DFT results

Task: estimate the DFT-r2SCAN result for RbNaMgSb (space group P4/nmm).
Answer: contrast of the reflectance between polarisations at 555 nm 15 points

Task: estimate the DFT-r2SCAN result for Ba4CaSb3O12 (space group Im-3m).
Answer: contrast of the reflectance between polarisations at 555 nm 0 points

Task: estimate the DFT-r2SCAN result for LiZr3N4 (space group Pm-3m).
Answer: contrast of the reflectance between polarisations at 555 nm 0 points

Q: What does DFT-r2SCAN give for Cs8Pt (space group I4/m)?
A: The contrast of the reflectance between polarisations at 555 nm is 4 points.